Crystal  Case  Theory  Remark  Result
amorphous In-Ga-Zn oxide (In:Ga:Zn = 2:3:1)  O atom (bonded to 3 In and 1 Ga at 1.99 to 2.18 Å), defect-free, quenched sample 5  DFT-r2SCAN  such values missed their lab check; a learned potential made the glass  C_Q(¹⁷O) 0.89 MHz; EFG tensor asymmetry 0.15
amorphous Ga-Zn-O with Ga:Zn = 2:1  O atom (bonded to 3 Ga at 1.85 to 1.96 Å), defect-free, melt-quenched sample 6  DFT-r2SCAN  such values missed their lab check; a learned potential made the glass  C_Q(¹⁷O) 4.40 MHz; EFG tensor asymmetry 0.35
amorphous In-Ga-O with In:Ga = 1:5  O atom (bonded to 4 Ga at 1.93 to 2.17 Å), defect-free, melt-quenched sample 8  HSE06 on r2SCAN geometries  such values missed their lab check; a learned potential made the glass  C_Q(¹⁷O) -2.91 MHz
amorphous In-Ga-O with In:Ga = 1:1  O atom (bonded to 3 In; 3.35 Å from the defect) at interstitial H (charge +1; as a hydroxyl; nearest metals In at 2.6 Å, In at 2.6 Å, In at 3.0 Å, In at 3.4 Å and In at 3.4 Å)  HSE06 on r2SCAN geometries  such values missed their lab check; a learned potential made the glass  C_Q(¹⁷O) 5.71 MHz
am-In$_{2}$O$_{3}$  O atom (bonded to 3 In; 3.78 Å from the defect) at an O vacancy holding two H (charge +2; as one H on metal and a hydroxyl; the missing O was bonded to 4 In; nearest metals In at 2.0 Å, In at 2.3 Å, In at 2.4 Å, In at 2.9 Å and In at 4.0 Å)  DFT-r2SCAN  such values missed their lab check; a learned potential made the glass  C_Q(¹⁷O) 4.06 MHz; EFG tensor asymmetry 0.73
amorphous In-Ga oxide (In:Ga = 2:1)  O atom (bonded to 2 In and 1 Ga; 3.36 Å from the defect) at an O vacancy holding two H (charge 0; as two H on metals; the missing O was bonded to 2 In and 1 Ga; nearest metals Ga at 1.9 Å, In at 2.0 Å, In at 2.1 Å, In at 3.4 Å and In at 3.8 Å)  LAK on r2SCAN geometries  such values missed their lab check; a learned potential made the glass; the structure isn't a minimum in HSE06; includes a lasting rearrangement of the glass  C_Q(¹⁷O) 4.24 MHz
amorphous oxide with a metal composition of In:Ga:Zn = 3:1:1  O atom (bonded to 3 In and 1 Zn at 1.92 to 2.34 Å), defect-free, melt-quenched sample 5  DFT-r2SCAN  such values missed their lab check; a learned potential made the glass  C_Q(¹⁷O) 1.67 MHz; EFG tensor asymmetry 0.76
amorphous Ga-Zn oxide (Ga:Zn = 1:1)  O atom (bonded to 2 Ga and 1 Zn; to 2 Ga and 2 Zn without the defect; 4.00 Å from the defect) at interstitial H (charge -1; as H on metal; nearest metals Zn at 1.6 Å, Zn at 1.7 Å, Ga at 2.8 Å, Ga at 3.3 Å and Zn at 3.4 Å)  LAK on r2SCAN geometries  such values missed their lab check; a learned potential made the glass; usually not the lowest form at this charge; includes a lasting rearrangement of the glass  C_Q(¹⁷O) 5.34 MHz
amorphous In-Ga oxide (In:Ga = 1:2)  O atom (bonded to 2 In and 1 Ga; 3.10 Å from the defect) at an O vacancy (charge 0; the missing O was bonded to 1 In and 2 Ga; nearest metals Ga at 1.5 Å, In at 1.5 Å, Ga at 2.5 Å, Ga at 3.3 Å and In at 3.4 Å)  HSE06 on r2SCAN geometries  such values missed their lab check; a learned potential made the glass  C_Q(¹⁷O) 5.34 MHz
InGaZnO$_{4}$ (amorphous, quench rate = 3 K/ps)  O atom (bonded to 3 In; 2.83 Å from the defect) at interstitial H (charge +1; as a hydroxyl; nearest metals Ga at 2.5 Å, In at 2.7 Å, Ga at 2.9 Å, In at 3.1 Å and Zn at 3.1 Å)  DFT-r2SCAN  such values missed their lab check; a learned potential made the glass  C_Q(¹⁷O) 4.62 MHz; EFG tensor asymmetry 0.58
amorphous Ga-Zn-O with Ga:Zn = 1:5  O atom (bonded to 4 Zn at 1.93 to 2.09 Å), defect-free, melt-quenched sample 7  DFT-r2SCAN  such values missed their lab check; a learned potential made the glass  C_Q(¹⁷O) 2.42 MHz; EFG tensor asymmetry 0.70
amorphous oxide with a metal composition of In:Ga:Zn = 3:1:2  O atom (bonded to 3 In and 1 Zn; 3.96 Å from the defect) at interstitial H (charge +1; as a hydroxyl; nearest metals Zn at 2.4 Å, In at 2.5 Å, Zn at 2.7 Å, In at 2.8 Å and Ga at 2.8 Å)  LAK on r2SCAN geometries  such values missed their lab check; a learned potential made the glass  C_Q(¹⁷O) 1.91 MHz
amorphous In-Zn-O with In:Zn = 1:2  O atom (bonded to 1 In and 3 Zn; 2.93 Å from the defect) at an O vacancy with one H 2.9 Å away (charge -1; as H on metal; the missing O was bonded to 1 In and 3 Zn; the metals nearest to the vacant site are Zn at 1.5 Å, Zn at 1.6 Å, Zn at 1.9 Å, In at 2.7 Å and In at 2.9 Å)  HSE06 on r2SCAN geometries  such values missed their lab check; a learned potential made the glass; metals trap two of the electrons, and in HSE06 such forms are almost never as stable as charge +1  C_Q(¹⁷O) 1.33 MHz
amorphous In-Ga-Zn oxide (In:Ga:Zn = 2:1:2)  O atom (bonded to 2 In and 1 Ga; 2.63 Å from the defect) at interstitial H (charge +1; as a hydroxyl; nearest metals Zn at 2.5 Å, Zn at 2.6 Å, In at 2.8 Å, In at 2.8 Å and In at 3.2 Å)  LAK on r2SCAN geometries  such values missed their lab check; a learned potential made the glass; includes a lasting rearrangement of the glass  C_Q(¹⁷O) 5.47 MHz
amorphous In-Zn-O with In:Zn = 2:1  O atom (bonded to 3 In and 1 Zn at 1.99 to 2.23 Å), defect-free, melt-quenched sample 8  DFT-r2SCAN  such values missed their lab check; a learned potential made the glass; the sign means little, as η is near 1  C_Q(¹⁷O) -2.54 MHz; EFG tensor asymmetry 0.99
amorphous Ga-Zn-O with Ga:Zn = 5:1  O atom (bonded to 2 Ga and 1 Zn; 3.94 Å from the defect) at an O vacancy (charge 0; the missing O was bonded to 3 Ga and 1 Zn; nearest metals Ga at 1.4 Å, Ga at 1.8 Å, Zn at 2.6 Å, Ga at 2.8 Å and Ga at 3.5 Å)  DFT-r2SCAN  such values missed their lab check; a learned potential made the glass; includes a lasting rearrangement of the glass  C_Q(¹⁷O) -5.12 MHz; EFG tensor asymmetry 0.54
amorphous oxide with a metal composition of In:Ga:Zn = 1:4:1  O atom (bonded to 3 Ga and 1 Zn; 2.83 Å from the defect) at an O vacancy holding one H (charge -1; as H on metal; the missing O was bonded to 1 In, 1 Ga and 1 Zn; nearest metals Zn at 2.2 Å, Ga at 2.2 Å, In at 2.5 Å, Ga at 2.8 Å and Zn at 3.1 Å)  LAK on r2SCAN geometries  such values missed their lab check; a learned potential made the glass; it may ionize in a larger cell; metals trap two of the electrons, and in HSE06 such forms are almost never as stable as charge +1; the sign means little, as η is near 1  C_Q(¹⁷O) 2.86 MHz
amorphous oxide with a metal composition of In:Ga:Zn = 3:2:1  O atom (bonded to 3 In and 1 Zn; to 3 In without the defect; 3.82 Å from the defect) at interstitial H (charge +1; as a hydroxyl; nearest metals Zn at 2.4 Å, In at 2.6 Å, Zn at 2.8 Å, Ga at 3.2 Å and Ga at 3.4 Å)  LAK on r2SCAN geometries  such values missed their lab check; a learned potential made the glass  C_Q(¹⁷O) -3.36 MHz
amorphous oxide with a metal composition of In:Ga:Zn = 1:2:1  O atom (bonded to 3 Ga; 2.82 Å from the defect) at an O vacancy (charge 0; the missing O was bonded to 1 In and 3 Ga; nearest metals Ga at 1.4 Å, In at 2.0 Å, Ga at 2.3 Å, Ga at 2.6 Å and Ga at 3.5 Å)  LAK on r2SCAN geometries  such values missed their lab check; a learned potential made the glass  C_Q(¹⁷O) 6.22 MHz
amorphous oxide with a metal composition of In:Ga:Zn = 4:1:1  O atom (bonded to 2 In and 1 Ga; 2.71 Å from the defect) at an O vacancy holding two H (charge +2; as one H on metal and a hydroxyl; the missing O was bonded to 4 In; nearest metals In at 2.1 Å, In at 2.3 Å, In at 2.5 Å, In at 2.6 Å and Ga at 3.3 Å)  LAK on r2SCAN geometries  such values missed their lab check; a learned potential made the glass  C_Q(¹⁷O) 4.47 MHz
amorphous Ga-Zn oxide (Ga:Zn = 1:2)  O atom (neighbours Zn at 1.82 Å (which has 3 O), Ga at 1.87 Å (4 O), Zn at 1.97 Å (4 O); 3.85 Å from the defect) at an O vacancy with one H 2.1 Å away (charge +1; as H on metal; the missing O was bonded to 3 Ga; the metals nearest to the vacant site are Ga at 1.9 Å, Ga at 2.2 Å, Ga at 2.4 Å, Zn at 2.6 Å and Zn at 2.7 Å)  LAK on r2SCAN geometries  such values missed their lab check; a learned potential made the glass  C_Q(¹⁷O) 4.24 MHz; EFG tensor asymmetry 0.18
am-Ga$_{2}$O$_{3}$  O atom (bonded to 3 Ga at 1.86 to 1.95 Å) (the higher in coupling of 2 such), defect-free, melt-quenched sample 6  DFT-r2SCAN  such values missed their lab check; a learned potential made the glass  C_Q(¹⁷O) 6.11 MHz; EFG tensor asymmetry 0.54
amorphous In-Zn-O with In:Zn = 5:1  O atom (bonded to 4 In; 3.03 Å from the defect) at an O vacancy holding one H (charge +1; as H on metal; the missing O was bonded to 2 In and 1 Zn; nearest metals Zn at 1.9 Å, In at 2.2 Å, In at 2.5 Å, Zn at 3.2 Å and In at 3.2 Å)  DFT-r2SCAN  such values missed their lab check; a learned potential made the glass; the sign means little, as η is near 1  C_Q(¹⁷O) 2.06 MHz; EFG tensor asymmetry 0.92
amorphous In-Ga-O with In:Ga = 3:1  O atom (bonded to 2 In and 2 Ga; 2.79 Å from the defect) at an O vacancy with one H 3.6 Å away (charge -1; as H on metal; the missing O was bonded to 3 In and 1 Ga; the metals nearest to the vacant site are Ga at 1.3 Å, In at 1.7 Å, In at 2.6 Å, In at 2.6 Å and In at 3.7 Å)  LAK on r2SCAN geometries  such values missed their lab check; a learned potential made the glass; metals trap two of the electrons, and in HSE06 such forms are almost never as stable as charge +1  C_Q(¹⁷O) -2.12 MHz
amorphous oxide with a metal composition of In:Ga:Zn = 1:3:2  O atom (bonded to 1 In, 1 Ga and 2 Zn; 2.81 Å from the defect) at an O vacancy holding one H (charge +1; as H on metal; the missing O was bonded to 2 Ga and 1 Zn; nearest metals Ga at 1.8 Å, Ga at 1.9 Å, Zn at 2.2 Å, Ga at 2.9 Å and Zn at 3.4 Å)  LAK on r2SCAN geometries  such values missed their lab check; a learned potential made the glass  C_Q(¹⁷O) 3.29 MHz
amorphous In-Ga-Zn oxide (In:Ga:Zn = 5:1:6)  O atom (bonded to 1 In and 2 Zn; 3.99 Å from the defect) at interstitial H (charge +1; as a hydroxyl; nearest metals Zn at 2.2 Å, In at 2.5 Å, Zn at 2.5 Å, In at 2.5 Å and In at 2.6 Å)  DFT-r2SCAN  such values missed their lab check; a learned potential made the glass  C_Q(¹⁷O) -3.43 MHz; EFG tensor asymmetry 0.73
amorphous oxide with a metal composition of In:Ga:Zn = 2:1:1  O atom (bonded to 1 In, 1 Ga and 1 Zn; 3.65 Å from the defect) at interstitial H (charge +1; as a hydroxyl; nearest metals Ga at 2.4 Å, Ga at 2.6 Å, Ga at 2.8 Å, In at 3.1 Å and Zn at 3.1 Å)  LAK on r2SCAN geometries  such values missed their lab check; a learned potential made the glass  C_Q(¹⁷O) 5.10 MHz
amorphous In-Ga-Zn oxide (In:Ga:Zn = 2:1:3)  O atom (bonded to 2 In and 1 Zn; 2.81 Å from the defect) at an O vacancy (charge 0; the missing O was bonded to 3 In and 1 Zn; nearest metals In at 1.7 Å, Zn at 1.9 Å, In at 2.5 Å, In at 2.6 Å and In at 3.2 Å)  LAK on r2SCAN geometries  such values missed their lab check; a learned potential made the glass; includes a lasting rearrangement of the glass  C_Q(¹⁷O) 5.24 MHz